With PBE0-D3(BJ) on r2SCAN+rVV10 geometries, we obtain for the reaction Si-CH3 + HF → Si-F + CH4 of one molecule with one Si-CH3 bond in low-k organosilicate glass (SiCOH) with a 1:1 CH3:Si ratio (Si22C22O33H66 supercell) (arithmetic mean across 3 typical bonds) (remark: barely checked against measurements; the glass is a bond-switching model; probably about 0.2 eV too low, to judge by coupled cluster on molecules) a transition-state energy (relative to the free gas and the empty glass) of 1.61 eV and an activation barrier (from the molecule's lowest state beside the bond) of 2.03 eV.
Calculations on the reaction N-H* + Ru(EtCp)(dmpd) → N-Ru(dmpd)* + EtCpH (Ru(EtCp)(dmpd) = (2,4-dimethylpentadienyl)(ethylcyclopentadienyl)ruthenium) at a full inhibitor layer of acetic acid (bound by AcOH + NH2* → C2H3O2* + NH3; 4.3 per nm²), less one molecule per cell, on amorphous Si3N4 with 4.3 NH2 and 4.3 NH per nm² (1.16 nm² cell) with r2SCAN+rVV10 (remark: not checked against measurements; a spectator ligand has slipped on or left its metal; its edge-sharing tetrahedra may be unusually reactive; one patch of a glass that a learned potential made; the slab has a lower form) yield a transition-state energy (relative to the separated reactants) of 2.08 eV, an activation barrier (from the adsorbed state) of 3.09 eV, a shift of the transition-state energy by the inhibitor (inhibited less uninhibited surface, each at its best site) of 0.98 eV and a reaction energy (from the separated reactants to the adsorbed products) of 1.60 eV.
Calculations on the reaction [C2H3O2]* + WF6 → F* + [C2H3O2]WF5* at a full inhibitor layer of acetic acid (bound by AcOH + OH* → C2H3O2* + H2O; 5.4 per nm²) on a-Al2O3 (7.2 OH/nm²) (cell footprint 1.11 nm²) with ωB97M-V//r2SCAN+rVV10 (remark: not checked against measurements; an unconfirmed saddle; one patch of a glass that a learned potential made; other bonds change too; the reference layer relaxed to a lower form; the slab has a lower form) yield a transition-state energy (relative to the separated reactants) of 0.88 eV and an activation barrier (from the adsorbed state) of 1.38 eV.
Calculations on the reaction O-H* + Ru(EtCp)2 → O-Ru(EtCp)* + EtCpH (Ru(EtCp)2 = bis(ethylcyclopentadienyl)ruthenium) at a full inhibitor layer of acetic acid (bound by AcOH + OH* → C2H3O2* + H2O; 5.7 per nm²), less one molecule per cell, on wz-CoO(0001) with 5.7 bridging OH nm⁻², as a model of the native oxide on cobalt (cell footprint 1.40 nm²) with HSE06-D3(BJ)//r2SCAN+rVV10 (remark: not checked against measurements; from a constrained structure, not a true saddle) yield a transition-state energy (relative to the separated reactants) of 3.38 eV, an activation barrier (from the adsorbed state) of 4.18 eV and a shift of the transition-state energy by the inhibitor (inhibited less uninhibited surface, each at its best site) of 2.20 eV.
With r2SCAN+rVV10, we obtain for the reaction O-H* + Hf(MeCp)2Me(OMe) → O-Hf(MeCp)2(OMe)* + CH4 (Hf(MeCp)2Me(OMe) = methoxo(methyl)bis(methylcyclopentadienyl)hafnium) at a full inhibitor layer of acetic acid (bound by AcOH + OH* → C2H3O2* + H2O; 6.7 per nm²), less one molecule per cell, on a-HfO2 (6.7 OH/nm²) (cell footprint 1.19 nm²) (remark: not checked against measurements; a lower path may exist; a spectator ligand has slipped on or left its metal; a surface atom is drawn up, over an unknown barrier; an unconfirmed saddle; one patch of a glass that a learned potential made) a transition-state energy (relative to the separated reactants) of 0.99 eV, an activation barrier (from the adsorbed state) of 1.74 eV and a shift of the transition-state energy by the inhibitor (inhibited less uninhibited surface, each at its best site) of 1.61 eV.
Calculations on the reaction [S]* + HfCl4 → Cl* + [S]HfCl3* at a full inhibitor layer of benzenethiol (bound by PhSH → C6H5* + S* + ½ H2; 1.9 per nm²) on clean Ru(0001) (cell footprint 1.57 nm²) with rev-vdW-DF2//r2SCAN+rVV10 (remark: not checked against measurements; an unconfirmed saddle) yield a transition-state energy (relative to the separated reactants) of -0.02 eV and an activation barrier (from the adsorbed state) of 0.41 eV.
Calculations on the reaction acetone → C3H5O* + H* (by C-H scission) on clean Mo(110) (cell footprint 1.12 nm²) with optB88-vdW//r2SCAN+rVV10 (remark: r2SCAN+rVV10 missed its lab check on barriers) yield a transition-state energy (relative to the separated reactants) of -1.42 eV.
Calculations on the reaction Hf(NMe2)4 → C8H23HfN4* + H* (by C-H scission; Hf(NMe2)4 = tetrakis(dimethylamido)hafnium) at a full inhibitor layer of acetylacetone (enol) (bound by Hacac → C5H7O2* + ½ H2; 2.7 per nm²), less one molecule per cell, on clean W(110) (cell footprint 1.48 nm²) with r2SCAN+rVV10 (remark: not checked against measurements) yield a transition-state energy (relative to the separated reactants) of -0.51 eV, an activation barrier (from the adsorbed state) of 0.40 eV, a shift of the transition-state energy by the inhibitor (inhibited less uninhibited surface, each at its best site) of 3.10 eV and a reaction energy (from the separated reactants to the adsorbed products) of -1.48 eV.
With rev-vdW-DF2//r2SCAN+rVV10, we obtain for the reaction O-H* + MoCl5 → O-MoCl4* + HCl at a full inhibitor layer of aniline (bound by aniline + OH* → C6H6N* + H2O; 2.7 per nm²), less one molecule per cell, on amorphous TiO2 with 4.1 OH per nm² (1.46 nm² cell) (remark: not checked against measurements; from a constrained structure, not a true saddle; its electronic state is in doubt; one patch of a glass that a learned potential made; the products lie above the transition state) a transition-state energy (relative to the separated reactants) of -0.81 eV and a shift of the transition-state energy by the inhibitor (inhibited less uninhibited surface, each at its best site) of -0.10 eV.
Calculations on the reaction O-H* + HfCpCl3 → O-HfCl3* + CpH (HfCpCl3 = trichloro(cyclopentadienyl)hafnium) at a full inhibitor layer of (dimethylamino)trimethylsilane (bound by SiMe3(NMe2) + H* → SiC3H9* + C2H7N; 2.8 per nm²) on a-SiO2 (4.1 OH/nm²) (cell footprint 1.45 nm²) with r2SCAN+rVV10 (remark: not checked against measurements; a higher saddle may lie on the way; one patch of a glass that a learned potential made; the slab has a lower form) yield a transition-state energy (relative to the separated reactants) of 2.27 eV, an activation barrier (from the adsorbed state) of 2.84 eV and a shift of the transition-state energy by the inhibitor (inhibited less uninhibited surface, each at its best site) of 2.29 eV.
Calculations on the reaction Si-O + H2 → Si-H + H-O of one molecule with one Si-O bond in low-k organosilicate glass (SiCOH) with a 2:3 CH3:Si ratio (Si27C18O45H54 supercell) (one site picked for a low-lying TS, d(Si–O) = 1.64 Å, ∠Si–O–Si = 127°, attacked Si bound to 3 O + 1 C, leaving O to 2 Si) with rev-vdW-DF2 on r2SCAN+rVV10 geometries (remark: barely checked against measurements; the glass is a bond-switching model; probably about 0.2 eV too low, to judge by coupled cluster on molecules) yield a transition-state energy (relative to the free gas and the empty glass) of 2.35 eV and an activation barrier (from the molecule's lowest state beside the bond) of 2.26 eV.
Calculations on the reaction HfCl4 → HfCl3* + Cl* on ZnO(0001) (wurtzite, hydroxylated, bridging OH 5.6/nm²) (cell footprint 1.08 nm²) with HSE06-D3(BJ)//r2SCAN+rVV10 (remark: r2SCAN+rVV10 missed its lab check on barriers; the polar slab has an unscreened field) yield a transition-state energy (relative to the separated reactants) of -3.58 eV.
Calculations on the reaction Si-O + HF → Si-F + H-O of one molecule with one Si-O bond in organosilicate glass (SiCOH) with one methyl group to three Si (modelled as Si30C10O55H30) (at one 1.63 Å bond picked for a low transition state, with the attacked Si bonded to 4 O, and the leaving O to 2 Si at an angle of 127° to the bond) with rev-vdW-DF2 on r2SCAN+rVV10 geometries (remark: barely checked against measurements; the glass is a bond-switching model; probably about 0.2 eV too low, to judge by coupled cluster on molecules) yield a transition-state energy (relative to the free gas and the empty glass) of 0.61 eV and an activation barrier (from the molecule's lowest state beside the bond) of 1.13 eV.
Calculations on the reaction Si-O + NH3 → Si-NH2 + H-O of one molecule with one Si-O bond in a-SiO2 with OH:Si = 1:6 (Si36O75H6 cell) (lowest obtained in a survey of bonds of the same type) with r2SCAN on r2SCAN+rVV10 geometries (remark: barely checked against measurements; the glass is a bond-switching model; probably about 0.2 eV too low, to judge by coupled cluster on molecules) yield a transition-state energy (relative to the free gas and the empty glass) of 0.45 eV.
Calculations on the reaction Si-O + NH3 → Si-NH2 + H-O of one molecule with one Si-O bond in a-Si2N2O (arithmetic mean across 3 typical bonds) with rev-vdW-DF2 on r2SCAN+rVV10 geometries (remark: barely checked against measurements; a learned potential made the glass; probably about 0.2 eV too low, to judge by coupled cluster on molecules; at some sites the attacked bond doesn't fully break; at some sites a higher saddle may lie on the way) yield a transition-state energy (relative to the free gas and the empty glass) of 2.85 eV.
Calculations on the reaction B-O + NH3 → B-NH2 + H-O of one molecule with one B-O bond in B/P co-doped amorphous silica (3 B and 2 P per 14 Si, Si28B6P4O75 supercell) (lowest obtained in a survey of bonds of the same type) with rev-vdW-DF2 on r2SCAN+rVV10 geometries (remark: barely checked against measurements; the glass is a bond-switching model; probably about 0.2 eV too low, to judge by coupled cluster on molecules) yield a transition-state energy (relative to the free gas and the empty glass) of 0.10 eV.